Calculated properties

crystal & case & theory & remark & dissociation energy at 0 K [eV] \\
\hline
gas-phase dissociation HNO3⁻ (much stretched) → HONO + O⁻ & parent molecule: nitric acid & ωB97M-V//ωB97X-D3(BJ) & not checked against measurements & 2.47 \\